Relaxed structures from a DFT study of Sn on Zn's site at the perfect basal screw dislocation in ZnO (P63mc)

They can include metastable forms and reference structures, such as a clean host or a free molecule. Learned potentials proposed many of the starting structures, and made any amorphous part.

The defect in the perfect supercell (O288SnZn287, charge +1), relaxed in r2SCAN:
576
Lattice="16.8108 -15.6338 0 16.8108 15.6338 0 0 0 12.941" pbc="T T T"
O 18.679 -13.883 0
Zn 14.926 -13.012 0
O 14.954 -11.051 0
O 20.527 -11.102 0
Zn 13.081 -10.424 0
Zn 18.678 -10.415 0
O 13.089 -8.452 0
O 18.677 -8.455 0
O 24.266 -8.452 -0.001
Zn 9.362 -7.836 0
Zn 14.956 -7.822 0
Zn 20.542 -7.808 -0.001
O 9.359 -5.856 0
O 26.135 -5.851 0
O 14.956 -5.847 0
O 20.542 -5.838 0
Zn 7.499 -5.236 0
Zn 13.09 -5.218 0
Zn 18.678 -5.199 0
Zn 24.268 -5.219 0
O 7.483 -3.255 0
O 29.871 -3.252 0
O 13.085 -3.241 0
O 18.677 -3.225 0
O 24.271 -3.241 0
Zn 3.855 -2.681 0
Zn 9.361 -2.625 0
Zn 14.95 -2.601 0
Zn 20.544 -2.597 0
Zn 26.136 -2.62 0
O 3.848 -0.589 0
O 9.354 -0.648 0
O 14.949 -0.623 0
O 20.545 -0.618 0
O 26.149 -0.641 0
O 31.759 -0.645 0
Sn 1.87 -0.311 0.001
Zn 7.502 -0.013 0
Zn 13.08 -0.007 0
Zn 18.68 0.014 0
Zn 24.281 -0.007 0
Zn 29.858 -0.017 0
O 7.461 1.96 -0.001
O 13.07 1.972 0
O 18.68 1.996 0
O 24.289 1.972 0
O 29.891 1.956 0
Zn 3.759 2.577 0
Zn 9.338 2.592 -0.001
Zn 14.936 2.601 0
Zn 20.546 2.621 0
Zn 26.157 2.591 0
O 9.325 4.567 0
O 14.931 4.584 0
O 20.543 4.611 0
O 26.165 4.569 0
Zn 7.465 5.21 0
Zn 13.057 5.194 0
Zn 18.68 5.243 0
Zn 24.3 5.195 0
O 13.056 7.175 0
O 24.3 7.176 0
O 18.681 7.264 0
Zn 9.323 7.806 -0.001
Zn 14.916 7.794 0
Zn 20.596 7.779 0
O 14.926 9.78 0
O 20.567 9.816 0
Zn 18.681 10.063 0.001
Zn 13.045 10.4 0
Zn 14.91 13.008 0
O 18.683 13.098 0.001
O 15.871 -13.658 1.614
Zn 17.734 -13.055 1.636
O 12.157 -11.066 1.617
O 17.756 -11.101 1.604
Zn 15.889 -10.428 1.618
Zn 21.471 -10.429 1.611
O 10.291 -8.461 1.618
O 15.889 -8.459 1.617
O 21.467 -8.459 1.612
Zn 12.157 -7.825 1.618
Zn 17.748 -7.807 1.617
Zn 23.334 -7.822 1.617
O 6.558 -5.856 1.619
O 12.158 -5.849 1.618
O 17.75 -5.837 1.616
O 23.336 -5.847 1.617
Zn 10.293 -5.228 1.619
Zn 15.883 -5.207 1.617
Zn 21.473 -5.207 1.618
Zn 27.064 -5.228 1.619
O 4.69 -3.252 1.634
O 10.285 -3.25 1.618
O 15.882 -3.231 1.617
O 21.473 -3.231 1.617
O 27.07 -3.249 1.618
Zn 6.583 -2.634 1.628
Zn 12.154 -2.617 1.618
Zn 17.746 -2.596 1.617
Zn 23.34 -2.608 1.617
Zn 28.93 -2.628 1.621
O 6.573 -0.656 1.623
O 12.149 -0.638 1.617
O 17.747 -0.617 1.616
O 23.345 -0.629 1.617
O 28.95 -0.649 1.62
Zn 10.286 -0.015 1.619
Zn 15.881 0.007 1.617
Zn 21.48 0.007 1.616
Zn 27.075 -0.016 1.618
O 4.667 1.975 1.627
O 10.265 1.962 1.617
O 15.879 1.989 1.617
O 21.482 1.989 1.613
O 27.092 1.961 1.617
Zn 6.553 2.61 1.619
Zn 12.134 2.592 1.618
Zn 17.744 2.621 1.615
Zn 23.355 2.597 1.617
Zn 28.953 2.593 1.619
O 6.525 4.576 1.615
O 12.126 4.571 1.618
O 17.745 4.611 1.611
O 23.359 4.579 1.618
Zn 10.258 5.196 1.618
Zn 15.862 5.198 1.619
Zn 21.495 5.199 1.623
Zn 27.098 5.196 1.618
O 10.254 7.173 1.617
O 15.861 7.188 1.62
O 21.498 7.189 1.624
Zn 12.118 7.796 1.619
Zn 23.379 7.794 1.623
O 12.124 9.776 1.619
O 17.731 9.815 1.632
Zn 15.83 10.391 1.625
Zn 21.516 10.392 1.647
O 15.852 12.381 1.62
O 0.876 -0.59 1.71
Zn 4.766 0.027 1.704
Zn 32.563 0.027 1.653
Zn 17.718 7.778 1.655
Zn 17.685 12.95 1.713
O 18.686 -13.658 3.241
Zn 14.935 -13.023 3.249
O 14.957 -11.057 3.235
O 20.542 -11.051 3.235
Zn 13.084 -10.429 3.235
Zn 18.673 -10.426 3.229
O 13.09 -8.456 3.234
O 18.674 -8.457 3.23
O 24.264 -8.456 3.234
Zn 9.363 -7.837 3.238
Zn 14.954 -7.82 3.233
Zn 20.541 -7.819 3.232
O 9.36 -5.858 3.236
O 26.134 -5.854 3.235
O 14.956 -5.845 3.233
O 20.543 -5.845 3.233
Zn 7.499 -5.238 3.244
Zn 13.089 -5.218 3.236
Zn 18.679 -5.204 3.235
Zn 24.268 -5.219 3.234
O 7.49 -3.258 3.244
O 29.865 -3.259 3.238
O 13.085 -3.241 3.235
O 18.677 -3.228 3.234
O 24.271 -3.241 3.234
Zn 9.363 -2.627 3.239
Zn 14.95 -2.605 3.235
Zn 20.543 -2.598 3.234
Zn 26.136 -2.62 3.236
O 3.731 -0.645 3.227
O 9.356 -0.649 3.239
O 14.949 -0.626 3.233
O 20.546 -0.62 3.232
O 26.146 -0.642 3.234
Zn 13.08 -0.009 3.236
Zn 18.679 0.009 3.233
Zn 24.279 -0.009 3.235
Zn 29.851 -0.015 3.25
O 7.464 1.958 3.235
O 13.07 1.97 3.235
O 18.677 1.991 3.231
O 24.288 1.97 3.234
O 29.892 1.958 3.235
Zn 9.338 2.592 3.236
Zn 14.937 2.597 3.236
Zn 20.549 2.602 3.236
Zn 26.156 2.591 3.235
O 9.323 4.567 3.235
O 14.932 4.58 3.235
O 20.551 4.586 3.236
O 26.165 4.568 3.235
Zn 7.46 5.205 3.237
Zn 13.059 5.193 3.236
Zn 18.683 5.198 3.242
Zn 24.299 5.193 3.238
O 13.056 7.173 3.236
O 18.684 7.189 3.242
O 24.302 7.174 3.239
Zn 9.321 7.803 3.235
Zn 14.917 7.793 3.246
Zn 20.56 7.792 3.246
O 14.925 9.776 3.242
O 20.552 9.779 3.239
Zn 13.047 10.395 3.241
O 18.69 12.379 3.249
Zn 3.752 -2.627 3.253
O 31.728 -0.658 3.258
Zn 1.896 0.027 3.349
Zn 7.504 -0.015 3.253
Zn 3.746 2.623 3.252
Zn 18.693 10.389 3.268
Zn 14.906 12.997 3.257
O 15.882 -13.676 4.851
Zn 17.738 -13.019 4.865
O 12.157 -11.067 4.852
O 17.747 -11.055 4.852
Zn 15.879 -10.418 4.857
Zn 21.476 -10.419 4.856
O 10.293 -8.462 4.854
O 15.883 -8.448 4.853
O 21.469 -8.449 4.852
Zn 12.159 -7.828 4.854
Zn 17.749 -7.814 4.85
Zn 23.337 -7.82 4.853
O 6.55 -5.858 4.854
O 12.159 -5.852 4.853
O 17.751 -5.84 4.851
O 23.337 -5.845 4.852
Zn 10.293 -5.23 4.855
Zn 15.884 -5.21 4.851
Zn 21.472 -5.21 4.851
Zn 27.062 -5.23 4.854
O 4.681 -3.255 4.855
O 10.288 -3.252 4.856
O 27.068 -3.252 4.854
O 15.882 -3.233 4.851
O 21.472 -3.233 4.851
Zn 6.557 -2.631 4.857
Zn 12.155 -2.617 4.854
Zn 17.748 -2.6 4.852
Zn 23.339 -2.611 4.852
Zn 28.929 -2.63 4.859
O 0.915 -0.661 4.871
O 6.539 -0.652 4.851
O 28.936 -0.653 4.86
O 12.149 -0.639 4.854
O 17.749 -0.621 4.851
O 23.345 -0.633 4.851
Zn 4.684 -0.019 4.869
Zn 10.286 -0.015 4.858
Zn 15.88 -0.002 4.853
Zn 21.479 -0.003 4.852
Zn 27.069 -0.015 4.856
Zn 32.667 -0.014 4.867
O 4.665 1.953 4.854
O 10.266 1.962 4.853
O 15.874 1.978 4.852
O 21.483 1.978 4.851
O 27.09 1.962 4.853
Zn 6.538 2.594 4.855
Zn 12.135 2.591 4.853
Zn 17.742 2.599 4.853
Zn 23.354 2.593 4.852
Zn 28.953 2.592 4.855
O 6.525 4.567 4.852
O 12.126 4.569 4.853
O 17.741 4.583 4.853
O 23.359 4.573 4.853
Zn 10.258 5.194 4.853
Zn 15.868 5.194 4.855
Zn 21.493 5.194 4.857
Zn 27.099 5.195 4.853
O 10.253 7.171 4.852
O 15.869 7.177 4.854
O 21.495 7.177 4.856
Zn 12.118 7.794 4.856
Zn 17.735 7.79 4.864
Zn 23.367 7.794 4.856
O 12.121 9.773 4.856
O 17.734 9.775 4.857
Zn 15.861 10.392 4.86
Zn 21.5 10.396 4.862
O 15.872 12.374 4.853
Zn 17.733 12.994 4.876
O 18.678 -13.676 6.47
Zn 14.941 -13.038 6.47
O 14.954 -11.067 6.471
O 20.542 -11.065 6.47
Zn 13.084 -10.432 6.471
Zn 18.68 -10.416 6.47
O 13.09 -8.458 6.471
O 24.264 -8.459 6.47
O 18.677 -8.447 6.47
Zn 9.36 -7.837 6.471
Zn 14.953 -7.815 6.47
Zn 20.543 -7.81 6.47
O 9.356 -5.858 6.471
O 26.132 -5.856 6.471
O 14.956 -5.841 6.471
O 20.543 -5.837 6.47
Zn 7.493 -5.236 6.471
Zn 13.089 -5.218 6.471
Zn 18.677 -5.206 6.471
Zn 24.267 -5.219 6.471
O 7.485 -3.256 6.47
O 29.875 -3.258 6.471
O 13.086 -3.242 6.471
O 18.676 -3.23 6.471
O 24.268 -3.242 6.471
Zn 3.745 -2.635 6.471
Zn 9.356 -2.626 6.47
Zn 14.952 -2.609 6.471
Zn 20.544 -2.605 6.471
Zn 26.134 -2.621 6.471
O 3.728 -0.654 6.471
O 31.739 -0.657 6.471
O 9.342 -0.647 6.47
O 14.95 -0.63 6.471
O 20.547 -0.626 6.471
O 26.14 -0.643 6.471
Zn 1.867 -0.013 6.471
Zn 7.481 -0.02 6.47
Zn 13.083 -0.01 6.471
Zn 18.68 0 6.471
Zn 24.274 -0.01 6.471
Zn 29.869 -0.019 6.471
O 7.464 1.955 6.47
O 13.07 1.969 6.47
O 18.679 1.98 6.471
O 24.287 1.968 6.47
O 29.892 1.957 6.47
Zn 3.737 2.599 6.47
Zn 9.334 2.59 6.47
Zn 14.937 2.595 6.47
Zn 20.549 2.596 6.47
Zn 26.154 2.59 6.47
O 9.324 4.566 6.47
O 14.932 4.576 6.471
O 20.55 4.578 6.471
O 26.165 4.568 6.471
Zn 7.46 5.2 6.47
Zn 13.061 5.192 6.471
Zn 18.682 5.193 6.471
Zn 24.298 5.193 6.471
O 13.059 7.171 6.47
O 18.685 7.177 6.471
O 24.301 7.172 6.471
Zn 9.32 7.801 6.47
Zn 14.924 7.791 6.471
Zn 20.556 7.792 6.471
O 14.926 9.773 6.471
O 20.55 9.776 6.471
Zn 13.054 10.396 6.471
Zn 18.682 10.387 6.471
O 18.689 12.369 6.471
Zn 14.925 12.999 6.471
O 15.882 -13.676 8.09
Zn 17.738 -13.019 8.075
O 12.157 -11.067 8.089
O 17.748 -11.055 8.089
Zn 15.879 -10.418 8.084
Zn 21.476 -10.419 8.084
O 10.293 -8.462 8.087
O 15.883 -8.448 8.088
O 21.469 -8.449 8.088
Zn 12.159 -7.828 8.088
Zn 17.749 -7.814 8.09
Zn 23.337 -7.82 8.087
O 6.55 -5.858 8.088
O 12.159 -5.852 8.088
O 17.751 -5.841 8.09
O 23.337 -5.845 8.089
Zn 10.293 -5.23 8.086
Zn 15.884 -5.21 8.09
Zn 21.472 -5.21 8.09
Zn 27.062 -5.23 8.087
O 4.681 -3.255 8.086
O 10.288 -3.252 8.085
O 27.068 -3.252 8.087
O 15.882 -3.233 8.09
O 21.472 -3.233 8.091
Zn 6.557 -2.631 8.083
Zn 12.155 -2.617 8.087
Zn 17.748 -2.6 8.089
Zn 23.339 -2.611 8.089
Zn 28.929 -2.63 8.083
O 0.915 -0.661 8.071
O 6.539 -0.652 8.09
O 28.937 -0.653 8.082
O 12.149 -0.639 8.087
O 17.749 -0.621 8.091
O 23.345 -0.633 8.09
Zn 4.684 -0.019 8.073
Zn 10.286 -0.015 8.083
Zn 15.88 -0.002 8.089
Zn 21.479 -0.003 8.089
Zn 27.069 -0.015 8.086
Zn 32.668 -0.014 8.075
O 4.665 1.953 8.086
O 10.266 1.962 8.087
O 15.874 1.978 8.088
O 21.483 1.978 8.089
O 27.09 1.962 8.088
Zn 6.538 2.594 8.085
Zn 12.135 2.591 8.087
Zn 17.742 2.599 8.088
Zn 23.354 2.593 8.088
Zn 28.953 2.592 8.085
O 6.525 4.566 8.088
O 12.126 4.569 8.088
O 17.741 4.583 8.089
O 23.359 4.573 8.088
Zn 10.258 5.194 8.087
Zn 15.868 5.194 8.087
Zn 21.493 5.194 8.085
Zn 27.099 5.195 8.088
O 10.253 7.171 8.088
O 15.869 7.177 8.088
O 21.495 7.177 8.086
Zn 12.118 7.794 8.085
Zn 17.735 7.791 8.077
Zn 23.367 7.794 8.085
O 12.121 9.773 8.086
O 17.734 9.776 8.085
Zn 15.861 10.392 8.082
Zn 21.5 10.396 8.079
O 15.873 12.375 8.088
Zn 17.733 12.994 8.065
Zn 1.896 0.027 9.593
O 18.686 -13.658 9.7
Zn 14.935 -13.023 9.691
O 14.957 -11.058 9.706
O 20.542 -11.051 9.706
Zn 13.084 -10.429 9.706
Zn 18.673 -10.426 9.711
O 13.09 -8.456 9.707
O 18.674 -8.457 9.71
O 24.264 -8.456 9.705
Zn 9.363 -7.837 9.704
Zn 14.954 -7.82 9.708
Zn 20.541 -7.819 9.708
O 9.36 -5.858 9.705
O 26.134 -5.854 9.706
O 14.956 -5.845 9.708
O 20.542 -5.845 9.708
Zn 7.499 -5.239 9.698
Zn 13.089 -5.218 9.705
Zn 18.679 -5.204 9.706
Zn 24.268 -5.219 9.707
O 7.49 -3.258 9.697
O 29.865 -3.259 9.704
O 13.085 -3.241 9.706
O 18.677 -3.228 9.708
O 24.271 -3.241 9.707
Zn 3.752 -2.627 9.689
Zn 9.363 -2.627 9.701
Zn 14.95 -2.605 9.707
Zn 20.543 -2.598 9.707
Zn 26.136 -2.62 9.705
O 31.728 -0.658 9.684
O 3.731 -0.645 9.714
O 9.356 -0.649 9.702
O 14.949 -0.626 9.708
O 20.546 -0.62 9.709
O 26.146 -0.642 9.707
Zn 7.504 -0.015 9.688
Zn 13.08 -0.009 9.705
Zn 18.679 0.009 9.708
Zn 24.279 -0.009 9.707
Zn 29.851 -0.015 9.692
O 7.464 1.958 9.704
O 13.07 1.97 9.706
O 18.677 1.991 9.71
O 24.288 1.97 9.706
O 29.892 1.958 9.705
Zn 3.746 2.622 9.688
Zn 9.337 2.592 9.703
Zn 14.937 2.597 9.705
Zn 20.549 2.602 9.705
Zn 26.156 2.591 9.705
O 9.323 4.567 9.706
O 14.932 4.58 9.706
O 20.551 4.586 9.705
O 26.165 4.568 9.706
Zn 7.46 5.205 9.703
Zn 13.059 5.193 9.705
Zn 18.683 5.198 9.7
Zn 24.299 5.193 9.704
O 13.056 7.173 9.705
O 18.684 7.189 9.699
O 24.302 7.174 9.702
Zn 9.321 7.803 9.705
Zn 14.917 7.793 9.695
Zn 20.559 7.792 9.696
O 14.925 9.777 9.7
O 20.552 9.779 9.703
Zn 13.047 10.395 9.701
Zn 18.693 10.389 9.674
O 18.69 12.379 9.692
Zn 14.906 12.997 9.684
O 0.877 -0.59 11.232
Zn 4.766 0.027 11.238
Zn 17.685 12.951 11.229
O 15.871 -13.658 11.327
Zn 17.735 -13.056 11.305
O 12.157 -11.066 11.324
O 17.756 -11.101 11.337
Zn 15.889 -10.428 11.323
Zn 21.471 -10.429 11.329
O 10.291 -8.461 11.323
O 15.889 -8.459 11.324
O 21.467 -8.459 11.328
Zn 12.157 -7.825 11.323
Zn 17.748 -7.807 11.323
Zn 23.334 -7.822 11.322
O 6.558 -5.856 11.322
O 12.158 -5.849 11.323
O 17.75 -5.837 11.325
O 23.336 -5.847 11.324
Zn 10.293 -5.228 11.322
Zn 15.883 -5.207 11.325
Zn 21.473 -5.207 11.323
Zn 27.064 -5.228 11.322
O 4.69 -3.252 11.307
O 10.285 -3.25 11.323
O 15.882 -3.231 11.325
O 21.473 -3.231 11.324
O 27.07 -3.249 11.324
Zn 6.583 -2.634 11.312
Zn 12.154 -2.617 11.323
Zn 17.746 -2.596 11.324
Zn 23.34 -2.608 11.324
Zn 28.93 -2.628 11.321
O 6.573 -0.656 11.318
O 12.149 -0.638 11.323
O 17.747 -0.617 11.325
O 23.345 -0.629 11.325
O 28.95 -0.649 11.322
Zn 10.286 -0.015 11.322
Zn 15.881 0.007 11.324
Zn 21.48 0.007 11.326
Zn 27.075 -0.016 11.323
Zn 32.564 0.027 11.289
O 4.667 1.975 11.313
O 10.265 1.962 11.322
O 15.879 1.989 11.324
O 21.482 1.989 11.327
O 27.092 1.961 11.323
Zn 6.553 2.61 11.32
Zn 12.134 2.592 11.322
Zn 17.744 2.621 11.326
Zn 23.355 2.597 11.323
Zn 28.953 2.593 11.321
O 6.525 4.576 11.326
O 12.126 4.571 11.323
O 17.745 4.611 11.33
O 23.359 4.579 11.324
Zn 10.258 5.196 11.322
Zn 15.862 5.198 11.322
Zn 21.495 5.199 11.318
Zn 27.098 5.196 11.323
O 10.254 7.173 11.323
O 15.861 7.188 11.321
O 21.498 7.189 11.318
Zn 12.118 7.796 11.322
Zn 17.718 7.778 11.287
Zn 23.379 7.794 11.319
O 12.124 9.776 11.323
O 17.731 9.815 11.311
Zn 15.83 10.392 11.317
Zn 21.516 10.392 11.295
O 15.853 12.381 11.322
